Relaxed structures from a DFT study of the gas-phase insertion MoHCp(CO)3 + SiCl2 → Mo(SiHCl2)Cp(CO)3

They can include metastable forms and fragments. Learned potentials proposed many of the starting structures.

A free molecule (8 C, 2 Cl, 6 H, 1 Mo, 3 O and 1 Si atoms, singlet), relaxed in ωB97X-D3(BJ):
21
pbc="F F F"
Mo -0.183 0.01 -0.519
C 0.487 -1.596 1.014
H 1.497 -2.003 1.004
C 0.066 -0.451 1.755
H 0.686 0.139 2.428
C -1.323 -0.25 1.505
H -1.934 0.546 1.929
C -1.759 -1.259 0.606
H -2.775 -1.388 0.234
C -0.637 -2.099 0.302
H -0.648 -2.982 -0.337
C 1.397 -0.23 -1.691
O 2.309 -0.418 -2.361
C -1.075 -0.285 -2.29
O -1.589 -0.461 -3.297
C -0.908 1.824 -0.875
O -1.367 2.858 -1.063
Cl 3.239 0.781 0.882
Si 1.544 1.695 0.101
H 2.063 2.603 -0.944
Cl 0.91 2.967 1.616

The reactants' complex (8 C, 2 Cl, 6 H, 1 Mo, 3 O and 1 Si atoms, singlet), relaxed in ωB97X-D3(BJ):
21
pbc="F F F"
Mo -0.171 -0.497 -0.387
C -1.184 0.94 1.142
H -1.871 1.728 0.834
C -1.527 -0.408 1.458
H -2.531 -0.83 1.464
C -0.32 -1.094 1.82
H -0.244 -2.129 2.15
C 0.756 -0.163 1.723
H 1.807 -0.361 1.934
C 0.219 1.087 1.31
H 0.791 1.993 1.12
C 1.462 -1.423 -1.088
O 2.419 -1.92 -1.462
C -1.285 0.155 -1.918
O -1.919 0.571 -2.773
C -0.988 -2.222 -0.961
O -1.464 -3.215 -1.274
H 0.749 0.545 -1.455
Cl 3.135 1.851 -0.4
Si 1.744 1.96 -1.991
Cl 0.422 3.432 -1.244
